Simulation summary

- monoclinic Ga2O3, Sn–O defect pair (Sn_Ga–O_i), charge 0, spin 1/2, on the Ga site with 6 O at a mean 2.00 Å, about C1 symmetry, nucleus: Ga with 5 O at 1.86 to 2.01 Å, 2.01 Å from the atom with the most spin: PBEsol on HSE06 geometries (remark: this charge is never the stable one; the isotropic part lacks core polarization) isotropic hyperfine parameter a(⁶⁹Ga) -64.7 MHz, dipolar hyperfine coupling T(⁶⁹Ga) (A∥ = A_iso + 2T) -0.97 MHz
- amorphous In-Ga-Zn oxide (In:Ga:Zn = 2:3:1), O atom (bonded to 3 In and 1 Zn; 3.60 Å from the defect) at an O vacancy (charge +2; the missing O was bonded to 2 In and 2 Ga; nearest metals Ga at 2.2 Å, In at 2.4 Å, In at 2.5 Å, Ga at 3.0 Å and Ga at 3.3 Å): r2SCAN (remark: not checked against measurements; a learned potential made the glass; without the cell's charged background, about 0.2 eV higher per unit of positive charge; with the core hole its sign may differ) initial-state O 1s binding energy relative to the average for oxygen in the defect-free film 0.16 eV, initial-state O 1s core-level binding energy shift relative to the same atom in the defect-free structure 0.32 eV
- F diffusion along the Σ5 (001) twist GB in fcc Ir: PBEsol (remark: the same calculation in r2SCAN missed its lab check) activation energy Q for diffusion parallel to [310], incl. any defect formation 2.31 eV, activation energy Q for diffusion parallel to [-130], incl. any defect formation 2.32 eV, activation energy difference relative to bulk diffusion, along the easiest direction -0.96 eV, Qgb − Qv + E_seg (minimum over directions, E_seg < 0 for segregation) -2.45 eV
- gaseous AgI, name: silver monoiodide: G0W0@ωB97X-D3(BJ)//ωB97X-D3(BJ) (remark: not checked against measurements) binding energy of the occupied level numbered 1 from the HOMO, degenerate sets counted once 8.8 eV, binding energy of the occupied level numbered 2 from the HOMO, degenerate sets counted once 9.7 eV, binding energy of the occupied level numbered 3 from the HOMO, degenerate sets counted once 13.4 eV, binding energy of the occupied level numbered 4 from the HOMO, degenerate sets counted once 13.6 eV, binding energy of the occupied level numbered 5 from the HOMO, degenerate sets counted once 19.8 eV
- interstitial H near the interface of orthorhombic Hf0.5Zr0.5O2(100) on amorphous SiO2, 1.8 Å into the amorphous SiO2 from interface 1, bonded to 1 O at charge +1, bonded to 1 Si at charge -1: r2SCAN (remark: one site in one model; the same calculation in HSE06 missed its lab check) CTL (+1/-1) relative to the o-Hf0.5Zr0.5O2 VBM 2.84 eV
- 4H-SiC, Ga atom occupying a C lattice site, 4H phase, C h-site, charge state 0, spin moment 1 μB per defect, defect density 1e20 cm^-3, averaged over crystal directions: PBEsol (partly with r2SCAN force constants) + T-matrix and Boltzmann transport (remark: the same calculation in r2SCAN missed its lab check; leaves out scattering by the defect's spin or reorientation; rough, as its electronic state depends on the k-points; sensitive to a small gap between the defect's levels) phonon thermal conductivity at room temperature with the defect's mass mismatch but unchanged force constants 198 W/m-K, κL (300 K, defect IFC perturbation only) 149 W/m-K
- H-decorated V_S near the interface between amorphous HfO2 and monolayer WS2, at a depth of 1.5 Å in single-layer WS2 from interface 1: HISS (remark: one site in one model; the passivant doesn't stay bonded at the defect; its depth differs with its charge; not checked against measurements) binding energy with respect to atomic H (positive = exothermic binding), q = 0 → 0 3.31 eV, binding energy with respect to atomic H (positive = exothermic binding), q = -1 → -1 2.78 eV, passivation energy relative to a free H atom (positive for binding), EF at the valence-band edge of monolayer WS2 4.62 eV, E_bind (free H atom reference, >0 = bound), EF at midgap of single-layer WS2 3.55 eV, ΔEb (positive if bound) vs. a free H atom, EF = Ec of monolayer WS2 2.78 eV
- ZrN (Fm-3m), cleavage on the (210) plane, cut between atomic planes 1.03 Å apart, with Zr and N outermost on both sides: r2SCAN (remark: r2SCAN probably overstates the clean faces' magnetism) unrelaxed separation energy at an opening displacement of 1.05 Å 3.051 J/m², unrelaxed separation energy at an opening displacement of 1.4 Å 3.812 J/m², unrelaxed separation energy at an opening displacement of 1.9 Å 4.433 J/m², unrelaxed separation energy at an opening displacement of 2.6 Å 4.817 J/m², unrelaxed separation energy at an opening displacement of 3.6 Å 5.047 J/m², ideal work of separation (rigid, fully separated) 5.192 J/m²
- monoclinic ZrO2 (P21/c), Tc on Zr's site, net spin 3 μB at charge 0 and 2 μB at charge -1: HISS (remark: the host also self-traps holes; such values missed their lab check) spectral width of the emission at T = 0 K (h⁺ capture, initial q = -1) 0.58 eV
- non-crystalline Zn2SiO4, reaction Si-O + HCl → Si-Cl + H-O of one molecule with one Si-O bond, at one 1.66 Å bond picked for a low transition state and for a low product, with the attacked Si bonded to 4 O, and the leaving O to 1 Si and 2 Zn at angles of 125° and 130° to the bond, in the product: r2SCAN+rVV10 (remark: a learned potential made the glass; other bonds change too; the molecule splits at another bond first) net atomic charge on the attacked Si (Bader) 3.14 e, leaving O Bader charge -1.27 e, atoms-in-molecules (AIM) net charge of the molecule's chlorine -0.74 e, partial charge (Bader) on the transferred H 0.63 e
- cubic In2O3, Fe atom occupying an In lattice site, In site with S6 symmetry, neutral charge state, 5 unpaired electrons: r2SCAN + T-matrix (remark: not checked against measurements; leaves out scattering by the defect's spin or reorientation) f_res,min from the phonon scattering phase shifts, sharp or broad resonance 3.7 THz
- uncoated NiAl(110) substrate, ordered monolayer of the thiol C6HF5S (R-SH → RS* + ½ H2, R = pentafluorophenyl), 2.89 molecules/nm², 1 per cell: optB88-vdW on rev-vdW-DF2 geometries (remark: not checked against measurements) ΔE_rxn per molecule (vs uncoated surface + gas, negative if favourable) -1.47 eV